Formula & System & Method & Remark & Dopant-induced shift of the electron Schottky barrier [eV] \\
\hline
Ga in place of Ge at the interface of PdGe(001) on Ge(111) & 1.2×10¹⁴ per cm² & HSE06 & a coarse k-mesh; an idealized interface; the same calculation in r2SCAN failed its lab check & -0.02 \\
Bi in place of Si at the interface of CoSi2(111) on Si(111), type A & 1.95×10¹⁴ per cm² & r2SCAN & an idealized interface; this method failed its lab check & -0.14 \\
S substituting for Si at the type-A CoSi2(111)/Si(111) interface & 1.95×10¹⁴ atoms/cm² & r2SCAN & a nearly equal site gives another shift; a lone dopant may differ; an idealized interface; this method failed its lab check & 0.13 \\
selenium replacing germanium at the interface between NiGe(001) and Ge(001) & 1.03×10¹⁴ atoms/cm² & HSE06 & a nearly equal site gives another shift; the Fermi level reaches a band edge; a coarse k-mesh; an idealized interface; the same calculation in r2SCAN failed its lab check & -0.23 \\